Crystal  Space group  Case  expt.  Theory  Result
Mg2AgZn  Fm-3m  (110) surface, 14.1 Å film  -  PET-OMat-S (machine-learned potential)  surface energy γ 0.69 J/m2
FePd  No. 166  -  FePd (CuAuI type, P4/mmm): ordered moment = 2.85 μB (for Fe)  DFT-PBE  DOS within ~0.2 eV of E$_F$ 0.936 states/eV per atom; average v$_F$ 3.625 10⁵ m/s; spin polarization near E$_F$ -69.98 %; maximum atom-resolved spin moment 3.008 μB